Calculated properties

crystal	space group	case	theory	conduction-band effective mass [m_0]
rhombohedral ordered Ge2.5Si0.5N4	R-3m, No. 166	uniaxially strained by -2.4% along [1-100]	r2SCAN	0.36
tetragonal Mg3O5Sn2	I4/mmm, No. 139	-	PBEsol	0.28
HgZn3S4	P3m1	-	WC	0.13
ITe	-	freestanding sheet, under an in-plane biaxial strain of -0.75%	PBEsol	0.19